Calculated properties

| formula | case | functional | remark | shortest Cr-C distance from the solute [Å] | shortest Cr-Ru distance from the solute [Å] | shortest Cr-Si distance from the solute [Å] | Bader charge of the Cr solute [e] | Hirshfeld magnetic moment of the chromium solute [Bohr magnetons] | chromium solute atomic volume from Voronoi analysis [Å^3] |
|---|---|---|---|---|---|---|---|---|---|
| Cr at the Ru(0001)/Si-terminated 3C-SiC(111) coincidence interface | most stable site, solute coverage 1 atom per 0.76 nm², 4:3 coincidence cell, 30° rotation, SiC strained 1.4% and 1.4% | r2SCAN meta-GGA | an idealized interface, with no sites tried inside the SiC | 2.46 | 2.67 | 2.73 | 0.91 | 2.63 | 14.3 |